First-principles data

- ScMnSi (P4/nmm), (100) surface, 9.4 Å film: TM net moment 0.68 μB per atom
- PuB2C (R-3m): PBEsol+SOC net moment 0.98 μB per atom
- FeRhCu2(100) surface (I-4m2), 3.7 Å film: r²SCAN net moment 1.02 μB per atom
- PrCo2B2 (I4/mmm), (101) surface, 6.6 Å film: PBEsol net moment 0.33 μB per atom